First-principles data

Within PBEsol, the band of the Si-O stretch of O bonded to Mo and Si (mixed with the Mo-O stretch of O bonded to Mo and Si; one mode per cell) at the reacting site after the step O-MoCl3(OH)* + H2O → O-MoCl2(OH)2* + HCl (earlier: MoCl5 binds at O-H and loses Cl as HCl, then H2O replaces the grafted group's Cl with OH, releasing HCl) on alpha-cristobalite SiO₂ (101) surface carrying 4.9 × 10¹⁴ single silanols/cm² (1.6 nm² cell) (remark: not checked against measurements; the product may have lower forms) is found to have an infrared intensity per cell for polarization perpendicular to the surface of 380 km/mol. Within rev-vdW-DF2, the band of the antisymmetric Ge-Cl stretch of Cl bonded to Ge (2 modes per cell) at the reacting site after the step GeCl4(g) → GeCl3* + Cl* (at two bonded surface atoms (bare Si and bare Si)) on otherwise H-saturated Si(110) surface (1.3 nm² cell) (remark: not checked against measurements; the product may have lower forms) is found to have an infrared intensity per cell for polarization perpendicular to the surface of 1.8 km/mol.